First-principles data

1. cubic TiCH (space group F-43m, cubic), element: Ti: r²SCAN, with a core hole mean Ti 2p3/2 core-level binding energy from core-hole calculations 454.12 eV, largest Ti 2p3/2 core-level shift between any two sites 0.00 eV